We ran r²SCAN+rVV10 on WMgSe4 (C2/c) and found that its lowest zone-centre optic mode frequency (negative when imaginary) is -36.55 cm^-1.
When ZrAg2Cl6 (R-3) (under biaxial strain of +1% in the (0001) plane) is calculated with PET-MAD-S 1.6+D3(BJ) (machine-learned potential), the lowest zone-centre optic mode frequency (negative when imaginary) is 40.03 cm^-1.